DFT results

When ordered TaSi₁.₅Ge₀.₅C₂ (No. 119) (biaxially strained by -4.5% in the (110) plane) is calculated with r²SCAN (remark: doubtful), the energy relative to the unstrained cell is 41.43 meV/atom. When As₂SSe₂ (No. 166) (biaxially strained by -2.25% in the (0001) plane) is calculated with DFT-LDA, the energy relative to the unstrained cell is 9.615 meV/atom and the mean in-plane stress, positive in tension is -3.365 GPa.